Calculations on Ir₃Co (R3̄m) with PBEsol yield a unit cell dimension a of 2.675 Å, a c-axis length of 25.70 Å, a D_calc of 19.87 g/cc, an avg. NN distance r_NN of 2.592 Å and a shortest interatomic distance d_min of 2.564 Å.
Calculations on a Mn dopant on a vanadium site (site 4 of 5) in V₁₂AuSi₃ (Pmmm) (site fraction 1/24) with r²SCAN yield a unit cell dimension a of 4.707 Å, a unit-cell parameter b of 4.708 Å, a c-axis length of 9.411 Å, an average distance from the dopant site to its 14 nearest neighbors of 2.717 Å and an atomic volume change ΔΩ/Ω_0 of -0.832 %.
Calculations on a Sb dopant on an As site (site 2 of 2) in ordered La₄As₂.₅P₀.₅ (I4̄) (doped with 10% antimony) with r²SCAN yield a unit cell dimension a of 9.216 Å, a c-axis length of 9.290 Å, an average distance from the dopant site to its 8 nearest neighbors of 3.303 Å and an atomic volume change ΔΩ/Ω_0 of 1.612 %.
With r²SCAN, we obtain for La₂Pt₄Al₃Si (C222) a unit cell dimension a of 5.964 Å, a unit-cell parameter b of 6.290 Å and a c-axis length of 10.22 Å.
With r²SCAN, we obtain for TiCo₃ (C2/m) (remark: doubtful) a unit cell dimension a of 8.777 Å, a unit-cell parameter b of 5.068 Å and a c-axis length of 6.922 Å.
Calculations on a Li dopant on a Ga site in LaScGa₂ (P4/mmm) (doped with 25% lithium) with r²SCAN yield a unit cell dimension a of 3.516 Å, a c-axis length of 7.338 Å, an average distance from the dopant site to its 13 nearest neighbors of 3.243 Å and an atomic volume change ΔΩ/Ω_0 of 1.021 %.
Calculations on a Br dopant on a Se site in Sn₂PtSe₆ (P3̄1m) (site fraction 1/18) with r2SCAN+rVV10 yield a unit cell dimension a of 6.556 Å, a c-axis length of 6.100 Å, an average distance from the dopant site to its 3 nearest neighbors of 2.873 Å and an atomic volume change ΔΩ/Ω_0 of -0.030 %.
With HSE06, we obtain for Cs3PSe3 (R3m) a unit cell dimension a of 11.45 Å, a c-axis length of 7.220 Å, a D_calc of 4.054 g/cc, an avg. NN distance r_NN of 2.843 Å and a mean shortest distance from Se to any other atom of 2.267 Å.
Calculations on Ru substituting for Ir in IrNi2Zn4 (I4/mmm) (1 in 4) with r²SCAN yield a unit cell dimension a of 5.696 Å, a c-axis length of 5.953 Å, an average distance from the dopant site to its 12 nearest neighbors of 2.612 Å and an atomic volume change ΔΩ/Ω_0 of -0.327 %.
With HSE06, we obtain for NaTlO₂ (I4₁/amd) a unit cell dimension a of 4.819 Å, a c-axis length of 9.286 Å, a D_calc of 7.987 g/cc, an avg. NN distance r_NN of 2.187 Å and a shortest interatomic distance d_min of 2.110 Å.
With PBEsol, we obtain for a film, in (110) orientation, of GdHg (~13 Å thick) a unit cell dimension a of 3.691 Å, a unit-cell parameter b of 5.220 Å, an avg. NN distance r_NN of 3.157 Å and a z_max − z_min of the atomic positions of 10.40 Å.
With r²SCAN, we obtain for K substituting for Sr in Sr2CaMoO6 (P21/c) (1 in 8) a unit cell dimension a of 5.796 Å, a unit-cell parameter b of 5.871 Å, a c-axis length of 9.990 Å, an average distance from the dopant site to its 8 nearest neighbors of 2.864 Å and an atomic volume change ΔΩ/Ω_0 of 0.823 %.
With PBEsol, we obtain for a film, in (001) orientation, of Pt₆Ni₂Al (approximately 8 Å thick, indexed in the unit cell of the ordered structure) a unit cell dimension a of 3.856 Å, a unit-cell parameter b of 8.392 Å, an avg. NN distance r_NN of 2.545 Å and a z_max − z_min of the atomic positions of 6.409 Å.
Calculations on a Cd dopant on an Al site in PdGa₄Al (I4/mcm) (doped with 12.5% cadmium) with r²SCAN yield a unit cell dimension a of 6.394 Å, a c-axis length of 9.988 Å, an average distance from the dopant site to its 10 nearest neighbors of 2.815 Å and an atomic volume change ΔΩ/Ω_0 of 0.903 %.
Calculations on YAg₇Al₅ (C2) with r²SCAN yield a unit cell dimension a of 10.68 Å, a unit-cell parameter b of 9.137 Å and a c-axis length of 5.353 Å.
With r²SCAN, we obtain for Si substituting for P (site 2 of 4) in InGa3P3As (Cm) (1 in 12) a unit cell dimension a of 7.939 Å, a unit-cell parameter b of 15.93 Å, a c-axis length of 5.631 Å, an average distance from the dopant site to its 4 nearest neighbors of 2.422 Å and an atomic volume change ΔΩ/Ω_0 of 0.501 %.